Computed values

When Ni₂Au₃Ca (P6/mmm) (in the BaAu₃Ni₂ lattice) is calculated with r²SCAN, the mean distance to the nearest neighbour is 2.734 Å and the mean distance from the Ca site to its 18 nearest neighbours is 3.427 Å.